Computed values

Task: estimate the PBE0-D3(BJ)//ωB97X-D3(BJ) result for the AlBrI⁻ + Br dissociation channel of electron attachment to an isolated AlBr₂I molecule (remark: not checked against measurements).
Answer: 0 K thermochemical limit for the reaction 1.59 eV

Task: estimate the CCSD(T)//ωB97X-D3(BJ) result for the MnI + I⁺ + 2e⁻ channel in the electron ionization of gas-phase MnI₂ (remark: not checked against measurements; includes a large, rough spin-orbit shift).
Answer: 0 K thermochemical limit for the reaction 13.45 eV

Q: What does rev-vdW-DF2 give for an adatom of hydrogen on the RhAl(110) surface terminated by a mixed aluminum–rhodium layer (lowest-energy site at a coverage of 1.3 H/nm²)?
A: The lowest of the three H normal-mode frequencies in a rigid host is 547 1/cm, the H vibrational frequency (second highest of three modes, frozen lattice) is 816 1/cm and the highest of the three H normal-mode frequencies in a rigid host is 1051 1/cm.

Task: estimate the LDA on r2SCAN+rVV10 geometries result for Er in place of Hf at the 180° domain wall on (010) in polar orthorhombic (Pca21) Hf0.5Zr0.5O2 (with the tetragonal pattern reversed and the polar layers in register, which is locally Pbca, cations ordered in planes that alternate along c, charge -1, defect at (0, 0, 0) of the non-polar parent's cell, one defect per 53 Å² of wall) (remark: not checked against measurements; uncorrected for its images' field, which can attract the wall).
Answer: domain-wall binding energy of the defect (positive = bound) 0.035 eV and absolute value of the defect energy difference between the two domains 0.001 eV

Q: What does harmonic transition-state theory on RPBE//rev-vdW-DF2 give for the reaction NH₃* + F* → NH₂* + HF* on the Al/Co-terminated CoAl(110) surface (remark: a lower minimum lies just before the saddle)?
A: The log10(kf/s⁻¹) at 200 °C, per site at unit coverages is 1.6, the log10(kf/s⁻¹) at 300 °C, per site at unit coverages is 3.4 and the log10(kf/s⁻¹) at 400 °C, per site at unit coverages is 4.6.

Q: What does LAK on r2SCAN geometries give for a Ga atom (bonded to 4 O; 3.40 Å from the defect) at interstitial H (charge +1; as a hydroxyl; nearest metals Zn at 2.5 Å, Zn at 2.5 Å, In at 2.7 Å, Zn at 2.7 Å and In at 3.0 Å) in a-InGaZnO (In:Ga:Zn = 2:1:3) (remark: such values missed their lab check; a learned potential made the glass; the sign means little, as η is near 1)?
A: The ⁷¹Ga NMR quadrupolar coupling parameter C_Q is 16.1 MHz.

Q: What does LC-ωPBE-D3(BJ)/SMD//B3LYP-D4 give for the H₃PO₄-aided Si-O hydrolysis step in aqueous etching of Al silicate (cluster model Si(OH)₃-OAl(OH)₂(H₂O)) (associative pathway, 3 additional explicit waters, etchant concentration 1 mol/L) (remark: this method missed its lab check; the change with temperature is unreliable; the metal has fewer neighbors than in many solids, so may react far more easily than its film; the metal may hold too few waters; forms with a further bridge, which can be much lower, were left out)?
A: The log10 of the reaction rate per bond in 1/s from the Eyring equation at 80 °C with 1 M etchant is 1.4 and the log10 of the reaction rate per bond in 1/s from the Eyring equation at 160 °C with 1 M etchant is 2.1.

Q: What does ωB97M-V/SMD//B3LYP-D4 give for the aqueous cleavage of the Si-H bond of Si(SiH3)(NH2)(OH)-H (a cluster model of silicon with nitrogen) by OH⁻ (3 further explicit waters, etchant at 1 mol/L, associative path) (remark: this method missed its lab check; the change with temperature is unreliable)?
A: The free energy of activation ΔG_act (80 °C, max. rise from reactants or any prior minimum) is 50.7 kJ/mol and the log10 of the reaction rate per bond in 1/s from the Eyring equation at 80 °C with 1 M etchant is 5.4.

Q: What does optB88-vdW//rev-vdW-DF2 give for the reaction CH2CCH2* → CH2CCH* + H* on Ir(211) (remark: the same calculation in rev-vdW-DF2 missed its lab check)?
A: The energy barrier for the surface reaction from the adsorbed initial state is 0.70 eV and the apparent activation barrier, referenced to the gas-phase reactant is -2.19 eV.

Q: What does LAK on r2SCAN geometries give for Si₃Ge (P-4m2 phase) in which phosphorus substitutes for 6.25% of the germanium (7.5×10²⁰ P atoms per cubic centimeter) (ordered alloy supercell, periodic charge-neutral doping, pristine r2SCAN lattice constants, SOC not included) (remark: not checked against measurements)?
A: The Fermi level relative to the conduction band minimum in the rigid-band model of the undoped host with the same number of electrons is 0.365 eV and the g(EF) of the undoped host in the rigid-band model at equal electron concentration is 4.4e+21 per eV per cm³.

Task: estimate the r²SCAN result for an O atom (bonded to 3 In; 3.85 Å from the defect) at interstitial H (charge +1; as a hydroxyl; nearest metals In at 2.5 Å, In at 2.7 Å, In at 2.8 Å, In at 2.8 Å and In at 2.9 Å) in amorphous In-Zn mixed oxide with a molar In-to-Zn ratio of 5:1 (remark: not checked against measurements; a learned potential made the glass; without the cell's charged background, about 0.2 eV higher per unit of positive charge; with the core hole its sign may differ).
Answer: initial-state oxygen 1s core-electron binding energy minus its mean value in the film without defects -0.25 eV and initial-state chemical shift of the O 1s XPS binding energy from the same atom's defect-free value 0.09 eV

Q: What does PBEsol ΔSCF on r2SCAN+rVV10 geometries give for a C atom (in C8H24N4Ta; bonded to 3 H and N; one of 8 alike) of reacted Ta(NMe2)5 (split into C8H24N4Ta (on Al and Ru), C2H5N (on Al and Ru) and H (on Ru)) on bare (110) face of RuAl (adsorbed at an areal density of 1.00/nm²) (remark: its lab check passed, but had no case like this; other products may be lower)?
A: The C 1s BE (vs. EF, one-point calibration to experiment) is 285.43 eV.

Task: estimate the B2GP-PLYP-D3(BJ)//ωB97X-D3(BJ) result for the gas-phase dissociative ionization e⁻ + MoCpH(CO)2 → MoCpH(CO)⁺ + CO + 2 e⁻ (remark: not checked against measurements; a ground state's spin is unsure).
Answer: 0 K thermochemical limit for the reaction 8.98 eV

Q: What does DD-PBE0 give for H_i in a-Ga-Zn-O (Ga:Zn = 1:5) (150-atom cell, configuration 6, Fermi energy at the conduction band edge, ½H₂ reference) (remark: a learned potential made the glass; not checked against measurements)?
A: The lowest formation energy over sites at charge -1, considering only hydride configurations at -1 is 0.22 eV.

Task: estimate the PW6B95-D3(BJ)//ωB97X-D3(BJ) result for the gas-phase reaction SiCl(CH3)3 + Si(OSiH3)3 → Si(CH3)3 + SiCl(OSiH3)3 (second reactant: a molecular model of an E′ centre, which is a threefold Si with an unpaired electron; surface modeled: silica) (remark: not checked against measurements).
Answer: enthalpy change of the reaction at 298 K -5.2 kJ/mol

Task: estimate the B2GP-PLYP-D3(BJ)//ωB97X-D3(BJ) result for the gas-phase dissociative electron attachment e⁻ + NHtBu → tBu + NH⁻ (parent molecule: tert-butylaminyl radical) (remark: not checked against measurements).
Answer: 0 K thermochemical limit for the reaction 2.95 eV

Q: What does HSE give for Ar in an interstitial position (Arᵢ) in 2H-tungsten(IV) selenide (remark: a lower state may be missing; this method missed its lab check)?
A: The single stable charge state of the dopant is 0.00 e.

Q: What does GGA-PBEsol give for zirconium-substituted HfO₂ in the antipolar Pbca structure with a dopant cation fraction of 75% and plane-by-plane filling of contiguous cation planes normal to the polar cell's b axis (Zr₂₄Hf₈O₆₄ cell at its equilibrium lattice parameters) (remark: not checked against measurements)?
A: The total energy difference with respect to the polar Pca2_1 polymorph is -12.6 meV per formula unit.

Task: estimate the r2SCAN+SOC result for Hg₂Sr in P6/mmm (geometry optimized at the r²SCAN level) (remark: the lattice has imaginary phonons at 295 K in one or more functionals).
Answer: product of bulk resistivity and electron mean free path for current along a, with constant mean free path 18.3 ×10⁻¹⁶ Ω m², ρλ along the c axis at constant λ 17.7 ×10⁻¹⁶ Ω m² and ρλ product (constant mean free path, from the direction-averaged conductivity) 18.1 ×10⁻¹⁶ Ω m²

Task: estimate the HSE06-D3//r2SCAN+rVV10 result for HfI₄/a-Si₃N₄ (4.3 NH₂ nm⁻², 4.3 NH nm⁻²) (molecular adsorption, coverage 0.86 nm⁻²) (remark: not checked against measurements; one small patch, and a learned potential made the glass; the surface is metastable, as it has a lower form; at best metastable, as a reacted form is lower in r2SCAN+rVV10).
Answer: adsorbate binding energy Eb (more negative = stronger binding) -2.58 eV

Task: estimate the rev-vdW-DF2//r2SCAN+rVV10 result for the reaction O-H* + MoCl5 → O-MoCl4* + HCl at a full inhibitor layer of butanethiol (bound by BuSH + OH* → C4H9S* + H2O; 4.1 per nm²), less one molecule per cell, on amorphous WO3 with 4.1 OH per nm² (a model of tungsten's native oxide) (1.46 nm² cell) (remark: not checked against measurements; a structure isn't fully relaxed; one patch of a glass that a learned potential made).
Answer: ΔE, separated reactants → separated products 0.75 eV

Q: What does LAK on r2SCAN geometries give for an In atom (neighbours O at 2.15, 2.23, 2.25, 2.30 and 2.47 Å; H at 1.75 Å; nearest metal Zn at 2.96 Å; 1.75 Å from the defect) at interstitial H (charge -1; as H on metal; nearest metals In at 1.7 Å, Ga at 2.7 Å, Zn at 3.0 Å, Zn at 3.3 Å and Ga at 3.5 Å) in low-density a-InGaZnO₄ (ρ = 5.24 g/cm³) (remark: such values missed their lab check, which had only other elements; a learned potential made the glass; usually not the lowest form at this charge; the sign means little, as η is near 1)?
A: The C_Q (e²qQ/h) of ¹¹⁵In is -313 MHz and the ηQ is 0.95.

Q: What does scalar-relativistic PBE0 give for the Se + Nb system (two neutral atoms in free space) (state: lowest found, energy reference: free atoms) (remark: not checked against measurements)?
A: The E_int at R = 0.7 Å is 659.2 eV, the E_int at R = 0.8 Å is 405.2 eV, the E_int at R = 0.9 Å is 259.4 eV, the E_int at R = 1 Å is 168.6 eV, the E_int at R = 1.1 Å is 110.2 eV and the E_int at R = 1.2 Å is 72.24 eV.

Q: What does r²SCAN give for the coherent twin boundary on (111) in GaP (gallium monophosphide) in F4̄3m (rotational twin, free-hole concentration 2×10²⁰ cm⁻³)?
A: The normal displacement across the fault (positive for expansion) is 0.02 angstrom.

Task: estimate the HSE result for a complex of F in an interstitial position and H in an interstitial position (Fᵢ–Hᵢ) in monoclinic hafnium(IV) oxide in P2₁/c (charge -1, spin 1/2, about C1 symmetry, nucleus: Hf with 7 O at 2.05 to 2.22 Å, 3.39 Å from the atom with the most spin) (remark: hardly checked against measurements for such a metal; this charge is never the stable one; the orbital term is left out, and may be large; the isotropic part lacks core polarization).
Answer: A_iso(¹⁷⁷Hf) 18.8 MHz and b(¹⁷⁷Hf) in A∥ = a + 2b -0.79 MHz

Q: What does HSE06 (partly with r2SCAN force constants) + T-matrix and Boltzmann transport give for Ga at the Si position (Ga_Si) in 4H-carborundum in P6₃mc (4H phase, 1×10²⁰ cm⁻³ defects on Si h sites, charge state -1, without free-carrier scattering, orientationally averaged) (remark: the same calculation in r2SCAN missed its lab check on dopants that give free carriers; from a small supercell, whose images affect the defect strongly)?
A: The LTC at 300 K with the defect modelled solely by its mass difference ΔM is 251 W/mK.

Q: What does rev-vdW-DF2//r2SCAN+rVV10 give for the ligand transfer F* + Al(C2H5)3 → C2H5* + AlF(C2H5)2, which hands C2H5 to a top Ga atom (originally bonded to 3 F and 2 O) on F-terminated β-Ga₂O₃(010) (11.6 F/nm²) (simulation cell with a 1.37 nm² cross-section parallel to the surface) (remark: not checked against measurements; the surface is metastable, as it has a lower form)?
A: The E_rxn, isolated reactants to isolated products is -1.44 eV, the reaction energy with products still adsorbed, relative to the separated reactants is -2.84 eV and the product desorption energy is 1.40 eV.

Q: What does optB88-vdW//r2SCAN+rVV10 give for the reaction Ru(tmm)(CO)3 → C7H5O3Ru* + H* (by C-H scission; Ru(tmm)(CO)3 = tricarbonyl(trimethylenemethane)ruthenium) at a full inhibitor layer of acetic acid (bound by AcOH → C2H3O2* + ½ H2; 6.8 per nm²) on bare Co(0001) (1.47 nm² cell) (remark: not checked against measurements; the inhibitors move aside, over an unknown barrier)?
A: The final-state energy with products adsorbed, relative to reactants at infinite separation is 2.23 eV.

Task: estimate the PBE0-D3(BJ)//ωB97X-D3(BJ) result for the product complex of the gas-phase ligand exchange IrF6 + SiH3N(CH3)2 → Ir(N(CH3)2)F5 + SiH3F (spin-3/2 state) (remark: not checked against measurements; strong spin-orbit coupling is left out).
Answer: relative enthalpy ΔH at 298 K (isolated reactants taken as zero) -242.9 kJ/mol

Task: estimate the r²SCAN result for wurtzite AlN co-doped with In (4.17% of cation sites) and Gd (4.17% of cation sites) (stress-free, Al₄₄In₂Gd₂N₄₈ SQS supercell, one configuration, monodomain) (remark: not checked against measurements).
Answer: piezoelectric constant e33 1.47 C m⁻², piezoelectric constant e31 -0.58 C m⁻², piezoelectric constant e15 -0.33 C m⁻² and e31,f -1.04 C m⁻²

Q: What does r2SCAN with HSE06 band edges give for Ru at the Be position (Ru_Be) in wurtzite beryllium monoxide in P6₃mc (remark: such peaks were too low in GaN)?
A: The luminescence peak if a centre of charge +1 captures an electron radiatively is 4.35 eV.

Q: What does ωB97X-D3(BJ) give for gaseous InBr⁺ (doublet, cation of: indium monobromide)?
A: The energy of zero-point vibrations is 0.015 eV and the harmonic frequency is 239 1/cm.